[r2SCAN] oxygen vacancy near the a-Hf0.5Zr0.5O2/a-SiO2 interface, 0.3 Å into the amorphous Hf0.5Zr0.5O2 from interface 1, total charge 0, reaction: the O vacancy + H2 → 2 H on its cations (remark: one path at one site in one model; the H2 is bound to the site; not checked against measurements): saddle-point energy relative to the neutral site and H2 at infinite separation = 0.53 eV, EFS − E(site⁰) − E(H2, gas) = -0.72 eV